With HSE06-D3(BJ)//r2SCAN+rVV10, we obtain for bis(cyclopentadienyl)dimethylhafnium adsorbed on methyl-functionalized amorphous SiO2 (model of SiOCH) with 2.8 Si-CH3/nm² and 1.4 OH/nm² (slab cell with a surface area of 1.45 nm²) (remark: not checked against measurements; one patch of a glass that a learned potential made; the slab may have a lower form) a molecular E_ads, negative for exothermic adsorption of -0.88 eV.
With optB88-vdW//r2SCAN+rVV10, we obtain for bis(tert-butylimido)bis(dimethylamido)molybdenum adsorbed on a full inhibitor layer of pyridine (bound by pyridine → C5H4N* + ½ H2; 4.7 per nm²), less one molecule per cell, on bare W(110) (1.48 nm² cell) (remark: not checked against measurements) a molecular E_ads, negative for exothermic adsorption of -1.24 eV.
Calculations on Hf(NO3)4 adsorbed on a full inhibitor layer of acetic acid (bound by AcOH → C2H3O2* + ½ H2; 7.6 per nm²) on clean Ru(0001) (slab cell with a surface area of 1.57 nm²) with optB88-vdW//r2SCAN+rVV10 (remark: not checked against measurements; the adsorbed precursor is ionized, so this holds only at about one per cell) yield a molecular E_ads, negative for exothermic adsorption of -1.07 eV.
Calculations on HfCl4 adsorbed on a full inhibitor layer of benzenethiol (bound by PhSH + NH2* → C6H5S* + NH3; 3.4 per nm²) on amorphous Si3N4 with 4.3 NH2 and 4.3 NH per nm² (1.16 nm² cell) with r2SCAN+rVV10 (remark: not checked against measurements; one patch of a glass that a learned potential made; the slab has a lower form) yield a molecular E_ads, negative for exothermic adsorption of -0.46 eV.
Calculations on HfCl4 adsorbed on a full inhibitor layer of 3-hexyne (bound by hexyne + H* → C6H11*; 2.5 per nm²), less one molecule per cell, on a-HfO2 (6.7 OH/nm²) (slab cell with a surface area of 1.19 nm²) with rev-vdW-DF2//r2SCAN+rVV10 (remark: not checked against measurements; one patch of a glass that a learned potential made) yield a molecular E_ads, negative for exothermic adsorption of -1.43 eV.
With RPBE//r2SCAN+rVV10, we obtain for 1-hexyne adsorbed on bare TiN(100) slab (slab cell with a surface area of 1.16 nm²) (remark: not checked against measurements) a molecular E_ads, negative for exothermic adsorption of 0.28 eV.